{"compound": "a free-standing (001) film of 6 cation layers cut from tetragonal (P42/nmc) Hf0.5Zr0.5O2", "system": "indexed on a 3.6 × 3.6 × 5.2 Å cell, Hf and Zr in alternate planes, with 2 × (O replaced by NH) on each face per 26 Å² cell", "method": "LDA on r2SCAN+rVV10 geometries", "remark": "not checked against measurements; it may have no barrier to the lower form; only metastable", "surface energy (mean of both faces, relative to the crystal and free NH3 and H2O at 0 K) [J/m2]": 3.01, "energy relative to the bulk monoclinic (P21/c) phase and free NH3 and H2O at 0 K [meV per cation]": 887.3, "energy change from the bare film (per O replaced by NH, taking up NH3 and giving off H2O, negative if favorable) [eV]": 1.045}
{"compound": "P at the [1-10]-tilt Σ3 (111) symmetric grain boundary in bcc Mo", "system": "interstitial occupancy, solute areal density of 2.91×10¹⁴ cm⁻²", "method": "r2SCAN + Landauer transport", "remark": "this method missed its lab check on pure metals' clean boundaries; may not be converged", "specific resistance added to the clean boundary's [fΩ m²]": 0.085, "specific resistance [fΩ m²]": 0.871, "mean electron reflection probability [%]": 51.3, "Landauer conductance per area [×10¹⁵ S/m²]": 0.5888}